Calculated properties

When LiCaP in P-62m is calculated with rSCAN, the me* is 0.38 m0. We ran DFT (PBEsol) on AgZn2GaO4 in P2/m (-1.2% uniaxial strain along [001]) and found that its me* is 0.44 m0. We ran DFT (PBEsol) on ScGa2AlO6 in R3 and found that its me* is 0.36 m0. We ran DFT (PBEsol) on Ge3Si11 in R3m (uniaxial strain ε = -0.5% along [0001]) (remark: doubtful: the gap is so narrow that the bands may be inverted) and found that its me* is 0.28 m0.